Computed values

## 4H-SiC, $\mathrm{V_{Si}}$–$\mathrm{P_{Si}}$ center, 4H structure, defect charge -1, electron spin 1, one hexagonal and one quasicubic Si lattice site, nearly Cs-symmetric
HSE results
spin population summed over all C atoms: 1.90 electrons
spin population summed over all P atoms: 0.00 electrons
spin population summed over all Si atoms: 0.10 electrons